{"formula": "CoMnO3(OH)", "sg": "P21", "xc": "r2SCAN+rVV10", "K_0 [GPa]": 223}
{"formula": "magnesium silver germanide MgAgGe", "sg": "P4/nmm, #129", "xc": "PBE", "K_0 [GPa]": 64}
{"formula": "Zn2NBr", "sg": "Pna21", "xc": "r2SCAN+rVV10", "K_0 [GPa]": 56}
{"formula": "Sc2Ni2Ga", "sg": "Immm", "xc": "r²SCAN", "K_0 [GPa]": 120}
{"formula": "gadolinium rhenium silicide GdRe2Si2", "sg": "I4/mmm, #139", "xc": "r²SCAN", "K_0 [GPa]": 169}
{"formula": "AcOCl", "sg": "P4/nmm", "xc": "r2SCAN+rVV10", "K_0 [GPa]": 76}
{"formula": "KBi2CdO6", "sg": "P-1", "xc": "r2SCAN+rVV10", "K_0 [GPa]": 43}
{"formula": "lanthanum gold arsenide LaAuAs2", "sg": "P2_1/m, #11", "xc": "r²SCAN", "K_0 [GPa]": 83}
{"formula": "barium magnesium silicide BaMg4Si3", "sg": "P4/mmm, #123", "xc": "PBE", "K_0 [GPa]": 52}
{"formula": "Cu3AsSe4", "sg": "I-42m", "xc": "r2SCAN+rVV10", "K_0 [GPa]": 72}
{"formula": "silver gold indium telluride AgAuIn2Te4", "sg": "P-42m, #111", "xc": "r2SCAN+rVV10", "K_0 [GPa]": 28}
{"formula": "chromium rhenium ruthenium phosphide CrReRuP", "sg": "I-4, #82", "xc": "r²SCAN", "K_0 [GPa]": 234}